{"compound": "α-Al₂O₃", "space_group": "R-3c", "system": "interstitial Cu complexed with a N substitutional on O, charge +2, spin 1, about C1 symmetry, nucleus: O with 4 Al at 1.86 to 1.99 Å, 4.59 Å from the atom with the most spin", "method": "r²SCAN on HSE06 geometries", "remark": "in a test radical the isotropic part was over 25% off the all-electron value", "isotropic ¹⁷O hyperfine coupling a [MHz]": -4.87, "axial ¹⁷O hyperfine coupling b (A∥ = a + 2b) [MHz]": -2.12}
{"compound": "OZn", "system": "Na substitutional on Zn complexed with a N substitutional on O, charge +2, spin 1, about C1 symmetry, nucleus: O with 1 N at 1.25 Å, 1 Zn at 2.11 Å and 1 Na at 2.21 Å, 1.25 Å from the atom with the most spin", "method": "PBEsol on HSE06 geometries", "isotropic ¹⁷O hyperfine coupling a [MHz]": -10.3, "axial ¹⁷O hyperfine coupling b (A∥ = a + 2b) [MHz]": 26.2, "quadrupole coupling eQVzz/h of ¹⁷O [MHz]": -6.85, "net spin on the atom (in its Voronoi cell) [electrons]": 0.587}
{"compound": "monoclinic HfO₂", "system": "Se substitutional on O, charge +1, spin 1/2, on the O site with 3 Hf at a mean 2.08 Å, about C1 symmetry, nucleus: O with 4 Hf at 2.13 to 2.32 Å, 2.93 Å from the atom with the most spin", "method": "DD-PBE0 on HSE06 geometries", "remark": "this charge is never the stable one", "isotropic ¹⁷O hyperfine coupling a [MHz]": -9.46, "axial ¹⁷O hyperfine coupling b (A∥ = a + 2b) [MHz]": -2.92, "quadrupole coupling eQVzz/h of ¹⁷O [MHz]": -1.02, "net spin on the atom (in its Voronoi cell) [electrons]": 0.019}
{"compound": "bixbyite In₂O₃", "space_group": "Ia-3", "system": "As substitutional on O, charge +2, spin 1/2, about C1 symmetry, nucleus: O with 4 In at 2.12 to 2.25 Å, 2.95 Å from the atom with the most spin", "method": "r²SCAN on HSE06 geometries", "remark": "this charge is never the stable one; in a test radical the isotropic part was over 25% off the all-electron value", "isotropic ¹⁷O hyperfine coupling a [MHz]": -19.4, "axial ¹⁷O hyperfine coupling b (A∥ = a + 2b) [MHz]": -9.90}
{"compound": "hafnon (HfO₄Si)", "system": "antisite Si on the Hf sublattice complexed with a F substitutional on O, charge +2, spin 1/2, about C1 symmetry, nucleus: O with 2 Si at 1.71 to 1.77 Å and 1 Hf at 2.56 Å, 2.64 Å from the atom with the most spin", "method": "HSE06", "isotropic ¹⁷O hyperfine coupling a [MHz]": -10.6, "axial ¹⁷O hyperfine coupling b (A∥ = a + 2b) [MHz]": -4.62, "quadrupole coupling eQVzz/h of ¹⁷O [MHz]": -6.64, "field-gradient asymmetry η": 0.78, "net spin on the atom (in its Voronoi cell) [electrons]": 0.024, "net s spin on the atom (in its PAW sphere) [electrons]": 0.001}
{"compound": "monoclinic O₂Zr", "system": "Tc substitutional on Zr, charge +2, spin 1/2, about C1 symmetry, nucleus: O with 1 Tc at 1.97 Å and 3 Zr at 2.23 to 2.38 Å, 1.97 Å from the atom with the most spin", "method": "r²SCAN on HSE06 geometries", "remark": "in a test radical the isotropic part was over 25% off the all-electron value", "isotropic ¹⁷O hyperfine coupling a [MHz]": -3.33, "axial ¹⁷O hyperfine coupling b (A∥ = a + 2b) [MHz]": -6.11}
{"compound": "MgO", "space_group": "Fm-3m", "system": "Ti on Mg's site next to a vacancy of Mg, charge -1, spin 1/2, about Cs symmetry, nucleus: O with 1 Ti at 2.00 Å and 4 Mg at 2.00 to 2.11 Å, 2.0 Å from the atom with the most spin", "method": "HSE06", "isotropic ¹⁷O hyperfine coupling a [MHz]": 2.19, "axial ¹⁷O hyperfine coupling b (A∥ = a + 2b) [MHz]": -3.86, "quadrupole coupling eQVzz/h of ¹⁷O [MHz]": 1.27, "field-gradient asymmetry η": 0.84, "net spin on the atom (in its Voronoi cell) [electrons]": 0.021, "net p spin on the atom (in its PAW sphere) [electrons]": 0.006}
{"compound": "beta-Ga2O3", "space_group": "C2/m", "system": "Ca on Ga's site next to Fe on Ga's site, charge +1, spin 3/2, on the Ga site with 6 O at a mean 2.00 Å and the Ga site with 6 O at a mean 2.00 Å, about C1 symmetry, nucleus: O with 1 Fe at 1.87 Å and 2 Ga at 1.89 to 1.93 Å, 1.87 Å from the atom with the most spin", "method": "HSE06", "remark": "the ground state is unsure", "isotropic ¹⁷O hyperfine coupling a [MHz]": -6.53, "axial ¹⁷O hyperfine coupling b (A∥ = a + 2b) [MHz]": -4.36, "quadrupole coupling eQVzz/h of ¹⁷O [MHz]": 7.46, "field-gradient asymmetry η": 0.83, "net spin on the atom (in its Voronoi cell) [electrons]": 0.031, "net s spin on the atom (in its PAW sphere) [electrons]": 0.002}
{"compound": "hexagonal La2O3", "space_group": "P-3m1", "system": "N on O's site next to Y on La's site, charge 0, spin 1/2, on the O site with 6 La at a mean 2.73 Å, about Cs symmetry, nucleus: O with 4 La at 2.36 to 2.45 Å, 5.01 Å from the atom with the most spin, mean of 2 alike", "method": "DD-PBE0 on HSE06 geometries", "isotropic ¹⁷O hyperfine coupling a [MHz]": -2.22, "axial ¹⁷O hyperfine coupling b (A∥ = a + 2b) [MHz]": -1.15, "quadrupole coupling eQVzz/h of ¹⁷O [MHz]": -0.54, "net spin on the atom (in its Voronoi cell) [electrons]": 0.006}
{"compound": "zircon (O₄SiZr)", "system": "N substitutional on O complexed with a La substitutional on Zr, charge 0, spin 1, about Cs symmetry, nucleus: O with 1 Si at 1.61 Å, 1 Zr at 2.16 Å and 1 La at 2.34 Å, 2.76 Å from the atom with the most spin", "method": "DD-PBE0 on HSE06 geometries", "remark": "the ground state is unsure", "isotropic ¹⁷O hyperfine coupling a [MHz]": -1.12, "axial ¹⁷O hyperfine coupling b (A∥ = a + 2b) [MHz]": -1.05, "quadrupole coupling eQVzz/h of ¹⁷O [MHz]": -3.00, "net spin on the atom (in its Voronoi cell) [electrons]": 0.013}
{"compound": "rutile GeO₂", "space_group": "P4₂/mnm", "system": "Cu substitutional on Ge, charge 0, spin 3/2, about Cs symmetry, nucleus: O with 2 Ge at 1.84 to 1.86 Å and 1 Cu at 1.90 Å, 1.9 Å from the atom with the most spin", "method": "r²SCAN on HSE06 geometries", "remark": "in a test radical the isotropic part was over 25% off the all-electron value", "isotropic ¹⁷O hyperfine coupling a [MHz]": -23.3, "axial ¹⁷O hyperfine coupling b (A∥ = a + 2b) [MHz]": -7.85}
{"compound": "sinoite (N₂OSi₂)", "system": "P substitutional on Si complexed with a P substitutional on Si, charge -1, spin 1/2, about C1 symmetry, nucleus: O with 1 P at 1.62 Å and 1 Si at 1.64 Å, 1.62 Å from the atom with the most spin", "method": "r²SCAN on HSE06 geometries", "remark": "this charge is never the stable one; in a test radical the isotropic part was over 25% off the all-electron value", "isotropic ¹⁷O hyperfine coupling a [MHz]": -23.0, "axial ¹⁷O hyperfine coupling b (A∥ = a + 2b) [MHz]": -14.0}